## the gas-phase ion-pair formation e⁻ + Hf(NMe2) → Hf⁺ + NMe2⁻ + e⁻
r²SCAN-D4//ωB97X-D3(BJ) results
remark: not checked against measurements; an atom's spin-orbit lowering may be too small
thermochemical threshold energy at 0 K: 9.99 eV

## Al3Sc (L12, Cu3Au structure type), Σ5 (210)[001] symmetric tilt GB, Ni on Al site, substitutional at an Al site 1.9 Å from the GB plane, one solute per 1.12 nm²
r2SCAN results
remark: not checked against measurements
segregation energy from a substitutional site in bulk Al3Sc (negative if bound): -0.64 eV

## LiNbO3 (lithium niobium oxide) (R3c), LiNbO3-type crystal, [2-1-10] tensile test, cell otherwise free to relax
r2SCAN results
true tensile stress (at 8.7% tensile strain): 10.4 GPa
true tensile stress (at 10% tensile strain): 10.1 GPa
true tensile stress (at 12.5% tensile strain): 9.68 GPa

## an isolated pair of neutral Si and Nb atoms, lowest electronic state found, spin-unrestricted
scalar-relativistic ωB97M-V results
remark: unlike r2SCAN's
net number of unpaired spins (1.5 Å apart): 1
net number of unpaired spins (1.6 Å apart): 1

## amorphous SiO2 with 4.1 OH per 100 Å² of surface, reaction O-[C3H9Si]* + MoCp2H2 → O-MoH(C5H5)2* + [C3H9Si]H (MoCp2H2 = bis(cyclopentadienyl)dihydridomolybdenum) at a full inhibitor layer of (dimethylamino)trimethylsilane (bound by SiMe3(NMe2) + H* → SiC3H9* + C2H7N; 2.8 per nm²), 1.45 nm² supercell
r²SCAN+rVV10 results
remark: not checked against measurements; a spectator ligand has slipped on or left its metal; one patch of a glass that a learned potential made; the slab has a lower form
transition-state energy (relative to the separated reactants): 3.07 eV
activation barrier (from the adsorbed state): 3.67 eV

## CoF2⁻ + Cl dissociation channel of electron attachment to an isolated CoF2Cl molecule
PBE0-D3(BJ)//ωB97X-D3(BJ) results
remark: not checked against measurements
thermochemical threshold energy at 0 K: 0.24 eV

## a single Cu adatom on two layers of pseudomorphic Ag on Mo(110)
r²SCAN+rVV10 results
remark: the added element's arrangement is assumed
energy change on exchange with a surface atom: -0.336 eV

## amorphous InGaZnO_x (In/Ga/Zn molar ratio 5/1/6), Ga atom (with a share of the trapped electrons; neighbours O at 1.92, 1.93 and 1.94 Å; nearest metal Zn at 2.46 Å; 1.74 Å from the defect) at an O vacancy (charge 0; the missing O was bonded to 1 In, 1 Ga and 1 Zn; nearest metals Zn at 1.5 Å, Ga at 1.7 Å, In at 2.7 Å, Zn at 3.2 Å and Zn at 3.4 Å)
HSE06 ΔSCF on r²SCAN geometries results
remark: not checked against measurements; a learned potential made the glass; it may ionize in a larger cell
core-level Ga 2p binding-energy shift (relative to its element's mean in the defect-free film): -1.03 eV

## 4H-SiC (P6_3mc), substitutional Ge impurity at the C site (Ge_{C}), 4H, hexagonal C site, charge state +1, 1 unpaired electron, defect concentration 1×10²⁰ cm⁻³, free-carrier scattering neglected
r²SCAN + T-matrix and Boltzmann transport results
remark: this method missed its lab check on dopants that give free carriers; the defect's scattering is probably a little low; leaves out scattering by the defect's spin or reorientation; rough, as its electronic state depends on the k-points
lattice thermal conductivity at 300 K (perpendicular to c): 152 W/(m K)
lattice thermal conductivity at 300 K (along c): 144 W/(m K)

## gas-phase reaction SnCl4(NH3) → SnCl4 + NH3
PBE0-D3(BJ) results
remark: not checked against measurements
bond dissociation enthalpy at 298 K: 62.2 kJ/mol
reaction entropy at 298 K and 1 bar: 133 J/(mol K)

## Si-I, Ga–Ga complex (Ga_{Si}–Ga_{Si}), charge -1, spin 1/2, about D3d symmetry, nucleus: Si with 3 Si at 2.34 to 2.36 Å and 1 Ga at 2.38 Å, 2.38 Å from the atom with the most spin, mean of 6 alike
PBEsol on HSE06 geometries results
net spin on the atom (in its Voronoi cell): 0.028 electrons

## bare W(110), reaction [C5H7O2]* + Mo(cht)(CO)3 → [C5H7O2]Mo(cht)(CO)2* + CO (Mo(cht)(CO)3 = tricarbonyl(cycloheptatriene)molybdenum) at a full inhibitor layer of acetylacetone (enol) (bound by Hacac → C5H7O2* + ½ H2; 2.7 per nm²), 1.48 nm² cell, gas at 10 Pa
transition-state theory on rev-vdW-DF2//r²SCAN+rVV10 results
remark: not checked against measurements; a spectator ligand has slipped on or left its metal; from a constrained structure, not a true saddle; the product can fall back, so it assumes a further step that takes 1 s; with estimated vibrations
log10 of the net rate per site in s⁻¹, ignoring competing reactions (150 °C): -27.4
log10 of the net rate per site in s⁻¹, ignoring competing reactions (250 °C): -23.1
log10 of the net rate per site in s⁻¹, ignoring competing reactions (350 °C): -20.1

## low-density a-InGaZnO4 model with ρ = 5.53 g·cm⁻³, Ga atom (bonded to 4 O; 2.31 Å from the defect) at interstitial H (charge -1; as a hydroxyl; nearest metals Ga at 2.3 Å, Zn at 2.6 Å, In at 2.8 Å, In at 2.8 Å and Zn at 2.9 Å)
HSE06 on r²SCAN geometries results
remark: such values missed their lab check; a learned potential made the glass; it may ionize in a larger cell; metals trap two of the electrons, and in HSE06 such forms are almost never as stable as charge +1; includes a lasting rearrangement of the glass
quadrupole coupling C_Q of ⁷¹Ga: -20.8 MHz

## Li2AuSn intermetallic (F-43m), geometry optimized at the r²SCAN level
r²SCAN + SOC + Boltzmann transport with a constant mean free path results
remark: the same calculation in r2SCAN missed its lab check
apparent carrier density from the size of the mean Hall coefficient at 295 K: 2.50 ×10²² cm⁻³
Hall mobility at 295 K per nm of mean free path: 2.01 cm²/(V s)

## Σ43 (335)[1-10] symmetric tilt grain boundary in diamond-cubic C
r2SCAN results
remark: not checked against measurements
grain boundary energy: 2.191 J/m²
excess volume per area: 0.24 Å

## fluorinated wurtzite ZnO(10-10), with 11.9 F per nm², O atom (in CHO2; bonded to C, and to 2 Zn of the surface) of reacted HCOOH (split into CHO2 (on Zn) and H (on O)), θ = 0.75 nm⁻²
HSE06 ΔSCF on r²SCAN+rVV10 geometries results
remark: its lab check passed, but had no case like this; the surface is metastable, as it has a lower form; other products may be lower
core-level O 1s binding energy (from the vacuum level of the adsorbate-free surface, calibrated to one measured line): 538.90 eV
core-level O 1s binding-energy shift (relative to the substrate's own line): 1.66 eV